According to transition-state theory on r2SCAN+rVV10 with PBEsol's prefactor, a single copper adatom at the B-type step edge, with its triangular microfacet, on rhodium (111) (remark: this method missed its lab check on barriers; the slab's magnetism may be an artefact) has an intralayer hop rate per path on the terrace, 25 °C of 1.5e+10 s⁻¹ and an intralayer hop rate per path on the terrace, 100 °C of 4.1e+10 s⁻¹.
At the transition-state theory on RPBE with r2SCAN+rVV10's prefactor level, an isolated Ru adatom at the A-type step (square microfacet) of Cu(111) (remark: the same calculation in r2SCAN+rVV10 missed its lab check on barriers; the adatom is metastable, as it's lower once it enters or rearranges the surface; only a scale, as the barrier is under 3 kT) shows an intralayer hop rate per path on the terrace, 25 °C of 8.5e+10 s⁻¹, an intralayer hop rate per path on the terrace, 100 °C of 1.5e+11 s⁻¹, an intralayer hop rate per path on the terrace, 250 °C of 2.9e+11 s⁻¹ and an intralayer hop rate per path on the terrace, 400 °C of 4.1e+11 s⁻¹.